With r²SCAN, we obtain for an isolated Nb solute atom in FeB-type zirconium monosilicide a solution energy of Nb on the Zr site of -1.10 eV, a heat of solution of niobium on the zirconium sublattice at the solubility limit of 0.39 eV, a volume change per Nb atom substituting for Zr of -5.2 Å3 and an Eb(Nb_Zr–vacancy) of 0.17 eV.